zinc-blende InP (space group F-43m, No. 216), Pt atom occupying an In lattice site, charge +1, spin 1, about Cs symmetry, nucleus: In with 4 P at 2.55 to 2.60 Å, 4.15 Å from the atom with the most spin, mean of 2 alike by HSE06 (remark: the ground state is unsure; the isotropic part lacks core polarization) -> ¹¹⁵In HFC tensor principal value closest to zero 13.3 MHz, indium-115 hyperfine tensor eigenvalue with the second-largest absolute value 14.3 MHz, principal ¹¹⁵In hyperfine coupling constant of largest magnitude 28.4 MHz